First-principles data

compound  space group  theory  result  experiment
MgCr3VS8  R3m  r²SCAN  volumetric mass density 3.31 g/cm3; E_compound − E_competing phases 42 meV/atom; cohesive energy (E_coh) 4.19 eV per atom  -
Zn5TeSe4  R3m  r2SCAN+rVV10  volumetric mass density 5.44 g/cm3; E_compound − E_competing phases 20 meV/atom; cohesive energy (E_coh) 2.92 eV per atom  -
TiTa2Fe8Al  P3m1  r²SCAN  volumetric mass density 9.29 g/cm3; E_compound − E_competing phases 45 meV/atom; cohesive energy (E_coh) 5.26 eV per atom; D(EF) 0.54 per eV per atom  -
K2MnO4  Pnma  r2SCAN+U  volumetric mass density 2.86 g/cm3; E_compound − E_competing phases -5 meV/atom  density 2.8 g/cm³ (296 K)
orthorhombic LaYO3  Pnma  r²SCAN  volumetric mass density 6.00 g/cm3; E_compound − E_competing phases 16 meV/atom; cohesive energy (E_coh) 7.08 eV per atom  -
Mg2SrO3  Immm  r²SCAN  volumetric mass density 4.18 g/cm3; cohesive energy (E_coh) 5.19 eV per atom  -
manganese metagermanate  Pnma  r²SCAN  volumetric mass density 6.05 g/cm3; E_compound − E_competing phases 76 meV/atom; cohesive energy (E_coh) 4.94 eV per atom  MnGeO3 (orthopyroxene (enstatite type), Pbca): density 4.777 g/cm³ (X-ray lattice constants)
double perovskite ZnSr2TeO6  I4/m  r2SCAN+U  volumetric mass density 6.14 g/cm3  -
scheelite-type calcium selenate  -  r2SCAN+rVV10  volumetric mass density 4.15 g/cm3; E_compound − E_competing phases -124 meV/atom; cohesive energy (E_coh) 4.60 eV per atom  density 3.93 g/cm³ (tetragonal)
SnCuSc  P6_3mc  r²SCAN  volumetric mass density 6.59 g/cm3; E_compound − E_competing phases 18 meV/atom; cohesive energy (E_coh) 4.32 eV per atom; D(EF) 0.15 per eV per atom  -
AlNa3As2  Ibam  r²SCAN  volumetric mass density 2.82 g/cm3; E_compound − E_competing phases -42 meV/atom; cohesive energy (E_coh) 2.76 eV per atom  density 2.8 g/cm³ (orthorhombic, calculated from lattice parameters, X-ray)
beta-gallium sesquioxide  C2/m  r²SCAN  volumetric mass density 5.93 g/cm3; cohesive energy (E_coh) 4.93 eV per atom  density 5.88 g/cm³ (β, X-ray density), cohesive energy 4.94 eV per atom (heats of formation)
CuRuO4  Cmmm  r²SCAN  volumetric mass density 6.29 g/cm3; E_compound − E_competing phases 24 meV/atom; cohesive energy (E_coh) 4.45 eV per atom; D(EF) 0.12 per eV per atom  -
Mn5NdSr4O15  C2/m  r²SCAN  volumetric mass density 6.07 g/cm3; E_compound − E_competing phases 15 meV/atom; D(EF) 0.01 per eV per atom  -
KNOF2  Pnma  r²SCAN  volumetric mass density 2.27 g/cm3; E_compound − E_competing phases -13 meV/atom; cohesive energy (E_coh) 3.51 eV per atom  -
Zn2AuSrGe  I4mm  r²SCAN  volumetric mass density 7.91 g/cm3; E_compound − E_competing phases -19 meV/atom; cohesive energy (E_coh) 2.94 eV per atom; D(EF) 0.29 per eV per atom  -